DFT results

Crystal; System; Method; Remark; Result
amorphous indium gallium zinc oxide with an atomic ratio of In:Ga:Zn = 2:1:2; "16 O atoms (those within 4 Å of the defect) at an O vacancy holding two H (charge 0; as two H on metals; the missing O was bonded to 1 In, 1 Ga and 2 Zn; nearest metals Zn at 2.0 Å, Zn at 2.0 Å, Ga at 2.5 Å, In at 2.8 Å and Zn at 3.1 Å)"; r2SCAN; "not checked against measurements; a learned potential made the glass; includes a lasting rearrangement of the glass"; mean O 1s ΔBE (initial state, same atoms, defective minus defect-free) 0.03 eV
low-density a-InGaZnO4 (ρ = 5.24 g/cm³); "12 O atoms (those within 4 Å of the defect) at an O vacancy (charge 0; the missing O was bonded to 2 In and 1 Zn; nearest metals In at 1.6 Å, In at 1.7 Å, Zn at 2.2 Å, Ga at 3.2 Å and Zn at 3.3 Å)"; r2SCAN; "not checked against measurements; a learned potential made the glass"; mean O 1s ΔBE (initial state, same atoms, defective minus defect-free) 0.07 eV
amorphous indium gallium zinc oxide with an atomic ratio of In:Ga:Zn = 10:1:1; 105 O atoms, defect-free, quenched sample 1; r2SCAN; "not checked against measurements; a learned potential made the glass"; mean O 1s core-level binding-energy shift in the initial-state approximation for the 36 sites bonded to 4 In, with respect to the mean of all O sites 0.03 eV
amorphous ternary oxide containing indium and gallium in a mole ratio of 1 to 2; "14 O atoms (those within 4 Å of the defect) at an O vacancy (charge +2; the missing O was bonded to 2 In and 1 Ga; nearest metals Ga at 2.1 Å, In at 2.4 Å, In at 2.7 Å, Ga at 3.0 Å and Ga at 3.4 Å)"; r2SCAN; "not checked against measurements; a learned potential made the glass; without the cell's charged background, about 0.2 eV higher per unit of positive charge"; mean O 1s ΔBE (initial state, same atoms, defective minus defect-free) 0.33 eV
amorphous indium gallium zinc oxide with an atomic ratio of In:Ga:Zn = 1:2:1; "15 O atoms (those within 4 Å of the defect) at an O vacancy holding one H (charge -1; as H on metal; the missing O was bonded to 3 Ga; nearest metals In at 1.6 Å, Zn at 1.7 Å, In at 2.6 Å, Ga at 2.7 Å and Zn at 3.9 Å)"; r2SCAN; "not checked against measurements; a learned potential made the glass; metals trap two of the electrons, and in HSE06 such forms are almost never as stable as charge +1; without the cell's charged background, about 0.2 eV higher per unit of positive charge"; mean O 1s ΔBE (initial state, same atoms, defective minus defect-free) -0.09 eV
amorphous ternary oxide containing indium and gallium in a mole ratio of 3 to 1; "15 O atoms (those within 4 Å of the defect) at an O vacancy (charge +2; the missing O was bonded to 3 In; nearest metals In at 2.3 Å, In at 2.4 Å, In at 2.5 Å, In at 2.8 Å and Ga at 3.7 Å)"; r2SCAN; "not checked against measurements; a learned potential made the glass; without the cell's charged background, about 0.2 eV higher per unit of positive charge"; mean O 1s ΔBE (initial state, same atoms, defective minus defect-free) 0.27 eV
amorphous In-Ga-Zn oxide (In:Ga:Zn = 2:1:1); "15 O atoms (those within 4 Å of the defect) at an O vacancy holding one H (charge +1; as H on metal; the missing O was bonded to 1 In, 1 Ga and 2 Zn; nearest metals In at 1.9 Å, Zn at 2.0 Å, Zn at 2.1 Å, Ga at 2.2 Å and Ga at 3.6 Å)"; r2SCAN; "not checked against measurements; a learned potential made the glass; without the cell's charged background, about 0.2 eV higher per unit of positive charge"; mean O 1s ΔBE (initial state, same atoms, defective minus defect-free) 0.04 eV
amorphous indium gallium zinc oxide with an atomic ratio of In:Ga:Zn = 1:4:1; "13 O atoms (those within 4 Å of the defect) at an O vacancy (charge +2; the missing O was bonded to 1 In and 2 Ga; nearest metals Ga at 1.7 Å, Ga at 2.1 Å, In at 2.8 Å, Zn at 3.0 Å and Ga at 3.4 Å)"; r2SCAN; "not checked against measurements; a learned potential made the glass; without the cell's charged background, about 0.2 eV higher per unit of positive charge"; mean O 1s ΔBE (initial state, same atoms, defective minus defect-free) -0.02 eV
heterostructure of SiO2 on 4H-SiC with (11-20) substrate orientation; model's 5 O atoms bonded to one C and one Si in the amorphous SiO2 in a stack; PBEsol on HSE06 geometries; "atoms' shifts narrowly missed their lab check; one small model of the interface"; "average initial-state O 1s core-level shift relative to the mean binding energy inside the amorphous SiO2 0.44 eV; lower end of the range of initial-state O 1s binding energy shifts from the average line inside the amorphous SiO2 0.36 eV; maximum initial-state O 1s binding energy minus the corresponding average inside the amorphous SiO2 0.59 eV"
amorphous In-Ga-Zn oxide (In:Ga:Zn = 3:1:2); "15 O atoms (those within 4 Å of the defect) at an O vacancy holding two H (charge 0; as two H on metals; the missing O was bonded to 2 In and 1 Ga; nearest metals In at 1.8 Å, Ga at 2.1 Å, In at 2.4 Å, Ga at 3.1 Å and Zn at 3.4 Å)"; r2SCAN; "not checked against measurements; a learned potential made the glass; includes a lasting rearrangement of the glass"; mean O 1s ΔBE (initial state, same atoms, defective minus defect-free) 0.06 eV
amorphous ternary oxide containing indium and zinc in a mole ratio of 5 to 1; "13 O atoms (those within 4 Å of the defect) at an O vacancy (charge +2; the missing O was bonded to 4 In and 1 Zn; nearest metals Zn at 2.2 Å, In at 2.5 Å, In at 2.6 Å, In at 2.7 Å and In at 2.8 Å)"; r2SCAN; "not checked against measurements; a learned potential made the glass; without the cell's charged background, about 0.2 eV higher per unit of positive charge"; mean O 1s ΔBE (initial state, same atoms, defective minus defect-free) 0.30 eV
a-Al2O3 on a-InGa3Zn2O8; model's 8 O atoms bonded to two Ga and one In in the amorphous InGa3Zn2O8 in a stack; PBEsol on HSE06 geometries; "atoms' shifts narrowly missed their lab check; one small model of the interface"; "average initial-state O 1s core-level shift relative to the mean binding energy inside the amorphous InGa3Zn2O8 -0.06 eV; lower end of the range of initial-state O 1s binding energy shifts from the average line inside the amorphous InGa3Zn2O8 -0.36 eV; maximum initial-state O 1s binding energy minus the corresponding average inside the amorphous InGa3Zn2O8 0.35 eV"
amorphous indium gallium zinc oxide with an atomic ratio of In:Ga:Zn = 1:3:2; "11 O atoms (those within 4 Å of the defect) at an O vacancy (charge +2; the missing O was bonded to 3 Ga; nearest metals Ga at 2.3 Å, Ga at 2.6 Å, Ga at 2.8 Å, Ga at 2.8 Å and Zn at 2.9 Å)"; r2SCAN; "not checked against measurements; a learned potential made the glass; without the cell's charged background, about 0.2 eV higher per unit of positive charge"; mean O 1s ΔBE (initial state, same atoms, defective minus defect-free) 0.13 eV
amorphous indium gallium zinc oxide with an atomic ratio of In:Ga:Zn = 4:2:3; "12 O atoms (those within 4 Å of the defect) at an O vacancy (charge 0; the missing O was bonded to 1 In and 2 Ga; nearest metals Ga at 1.5 Å, In at 1.7 Å, Ga at 2.9 Å, In at 3.0 Å and Zn at 3.2 Å)"; r2SCAN; "not checked against measurements; a learned potential made the glass"; mean O 1s ΔBE (initial state, same atoms, defective minus defect-free) -0.12 eV
amorphous In-Ga-Zn oxide (In:Ga:Zn = 2:1:3); "12 O atoms (those within 4 Å of the defect) at an O vacancy (charge +2; the missing O was bonded to 2 In and 1 Zn; nearest metals Zn at 2.1 Å, In at 2.2 Å, In at 2.3 Å, In at 3.3 Å and Zn at 3.5 Å)"; r2SCAN; "not checked against measurements; a learned potential made the glass; without the cell's charged background, about 0.2 eV higher per unit of positive charge"; mean O 1s ΔBE (initial state, same atoms, defective minus defect-free) 0.28 eV
amorphous ternary oxide containing indium and zinc in a mole ratio of 1 to 1; "11 O atoms (those within 4 Å of the defect) at interstitial H (charge -1; as H on metal; nearest metals Zn at 1.7 Å, In at 1.8 Å, Zn at 2.7 Å, Zn at 2.8 Å and Zn at 2.8 Å)"; r2SCAN; "not checked against measurements; a learned potential made the glass; usually not the lowest form at this charge; without the cell's charged background, about 0.2 eV higher per unit of positive charge"; mean O 1s ΔBE (initial state, same atoms, defective minus defect-free) -0.20 eV
amorphous In-Zn oxide (In:Zn = 2:1); "12 O atoms (those within 4 Å of the defect) at interstitial H (charge -1; as H on metal; nearest metals Zn at 1.7 Å, In at 1.8 Å, Zn at 3.0 Å, In at 3.2 Å and In at 3.3 Å)"; r2SCAN; "not checked against measurements; a learned potential made the glass; usually not the lowest form at this charge; without the cell's charged background, about 0.2 eV higher per unit of positive charge"; mean O 1s ΔBE (initial state, same atoms, defective minus defect-free) 0.02 eV
amorphous ternary oxide containing indium and zinc in a mole ratio of 1 to 3; "14 O atoms (those within 4 Å of the defect) at an O vacancy (charge 0; the missing O was bonded to 1 In and 3 Zn; nearest metals Zn at 1.7 Å, In at 1.9 Å, Zn at 2.1 Å, Zn at 2.4 Å and Zn at 3.2 Å)"; r2SCAN; "not checked against measurements; a learned potential made the glass; it may ionize in a larger cell"; mean O 1s ΔBE (initial state, same atoms, defective minus defect-free) 0.03 eV
W(110)/a-SiO2/W(110) stack with 1.8 extra O atoms per nm²; model's 5 O atoms bonded to three W and one Si in the amorphous SiO2 in a stack; PBEsol on r2SCAN geometries; "atoms' shifts narrowly missed their lab check; one small model of the interface; the stack has a lower, rebuilt form; the shift's zero is unsure by a few tenths of an eV"; "average O 1s binding energy shift without final-state screening, with zero at the mean line in amorphous SiO2 at a distance of 3 to 5.5 Å from the metal 1.14 eV; minimum initial-state O 1s binding energy minus the mean value in the amorphous SiO2 layer 3–5.5 Å from the metal 1.01 eV; highest O 1s binding energy shift in the initial-state approximation, relative to the average binding energy in amorphous SiO2 at 3–5.5 Å from the metal 1.36 eV"
amorphous indium gallium zinc oxide with an atomic ratio of In:Ga:Zn = 1:1:2; "13 O atoms (those within 4 Å of the defect) at an O vacancy holding one H (charge +1; as H on metal; the missing O was bonded to 2 In and 2 Zn; nearest metals Zn at 1.9 Å, In at 2.1 Å, In at 2.5 Å, Zn at 3.0 Å and Ga at 3.4 Å)"; r2SCAN; "not checked against measurements; a learned potential made the glass; without the cell's charged background, about 0.2 eV higher per unit of positive charge"; mean O 1s ΔBE (initial state, same atoms, defective minus defect-free) 0.13 eV
m-phase HfO2(001) on an amorphous SiO2 layer; model's 40 O atoms bonded to four Hf in the monoclinic HfO2 in a stack; PBEsol on HSE06 geometries; "atoms' shifts narrowly missed their lab check; one small model of the interface"; "mean initial-state O 1s binding-energy shift (relative to the mean line inside the monoclinic HfO2) 0.24 eV; lowest initial-state O 1s binding-energy shift (relative to the mean line inside the monoclinic HfO2) -0.07 eV; highest initial-state O 1s binding-energy shift (relative to the mean line inside the monoclinic HfO2) 0.47 eV"
amorphous indium gallium zinc oxide with an atomic ratio of In:Ga:Zn = 5:1:3; "12 non-hydroxyl O atoms (those within 4 Å of the defect) at interstitial H (charge +1; as a hydroxyl; nearest metals Zn at 2.6 Å, In at 2.8 Å, Zn at 2.8 Å, In at 2.9 Å and Ga at 3.0 Å)"; r2SCAN; "not checked against measurements; a learned potential made the glass; includes a lasting rearrangement of the glass; without the cell's charged background, about 0.2 eV higher per unit of positive charge"; mean O 1s ΔBE (initial state, same atoms, defective minus defect-free) 0.08 eV
a-Al2O3 on a-InGaZnO4; model's 4 O atoms bonded to two Ga and two Zn in the amorphous InGaZnO4 in a stack; PBEsol on HSE06 geometries; "atoms' shifts narrowly missed their lab check; one small model of the interface"; "average initial-state O 1s core-level shift relative to the mean binding energy inside the amorphous InGaZnO4 0.27 eV; lower end of the range of initial-state O 1s binding energy shifts from the average line inside the amorphous InGaZnO4 -0.27 eV; maximum initial-state O 1s binding energy minus the corresponding average inside the amorphous InGaZnO4 1.04 eV"
HfO2/SiO2 on Si(001) (model 2); model's 43 O atoms bonded to three Hf in the amorphous HfO2 in a stack; PBEsol on HSE06 geometries; "atoms' shifts narrowly missed their lab check; one small model of the interface; includes this model's interface dipole"; "mean initial-state O 1s binding energy relative to its average within the amorphous SiO2 film on the top face of the channel -0.47 eV; lowest O 1s binding energy shift in the initial-state approximation with respect to the average line position within the amorphous SiO2 on top of the channel -1.00 eV; maximum initial-state (IS) O 1s core-level binding-energy shift, with zero at the mean line inside the a-SiO2 film on the top surface of the channel 0.08 eV"